{"formula": "Hf0.5Zr0.5O2:Sc (Pca2₁, 6.25% cation-site substitution, 1.56% of O sites vacant for charge balance)", "case": "(111) layer strained biaxially by -1%, random alloy modelled by a single Hf15Zr15Sc2O63 SQS, no domain walls, long axis as 1 and polarization direction as 3, fluorite taken as the nonpolar reference", "xc": "DFT (r2SCAN)", "remark": "not checked against measurements", "piezoelectric stress constant e33 [C/m2]": -1.22, "piezoelectric stress constant e31 [C/m2]": -1.24, "piezoelectric stress constant e32 [C/m2]": -1.48, "piezoelectric stress constant e15 [C/m2]": -0.18, "piezoelectric stress constant e24 [C/m2]": 0.68}
{"formula": "substoichiometric polar Pca2_1 ZrO2 with uncompensated oxygen vacancies occupying 3.12% of the O sublattice", "case": "film orientation: (111), biaxial strain: 0%, cell: Zr32O62, single domain, long axis: 1, polarization direction (fluorite reference): 3", "xc": "DFT (LDA)", "remark": "not checked against measurements", "piezoelectric stress constant e33 [C/m2]": -2.17, "piezoelectric stress constant e31 [C/m2]": -1.09, "piezoelectric stress constant e32 [C/m2]": -1.66, "piezoelectric stress constant e15 [C/m2]": -0.17, "piezoelectric stress constant e24 [C/m2]": 0.76}